HLE17 gives the neutral Mg vacancy (V_Mg) in MgIn₂GeO₆ [R3, rhombohedral] (40-atom simulation cell) a computed largest spacing between adjacent energy levels near the Fermi level of 2.346 eV and a computed energy gap between occupied and unoccupied states of 0.088 eV.
r2SCAN+D3(BJ)-ATM predicts that Ba₅Nb₄O₁₅ [P-3m1, trigonal] has an E_form of -3.25 eV/atom.
LDA gives a neutral S-on-Se antisite (S_Se) in a sheet of Sn₃S₄Se₂ (36-atom simulation cell) (remark: doubtful) a CBM depth below vacuum of 5.41 eV.
mBEEF predicts that a Ti atom occupying a Sc lattice site (Ti_Sc) (12-fold site) in Sc₅Pd₄Si₆ [C2/m, monoclinic] (1 in every 10 substituted) has a DOS near E_F (about ±0.4 eV) of 0.309 states/eV per atom.
HSE06 gives CsClF₂ [C2/m, monoclinic] an E_form of -1.71 eV/atom.
PBEsol predicts that a film, in (110) orientation, of MoRu₂Al (approx. thickness 8 Å, Pt instead of the outermost Ru) has a nearest-neighbor distance averaged over all atoms of 2.509 Å, an out-of-plane distance between the outermost atoms of 6.965 Å and a distance from a substituent to the closest unsubstituted atom of the slab of 2.478 Å.
PET-OMat-S (machine-learned potential) gives TaTi₃Mo₅ [Cm, monoclinic] a v_t (polycrystal) of 2.023 km s⁻¹ and a Debye temperature from elastic wave velocities of 269.5 K.
EV93 predicts that Ti₂TaW₂Mo₄ [C2/m, monoclinic] has a DOS near E_F (about ±0.2 eV) of 0.762 states/eV per atom.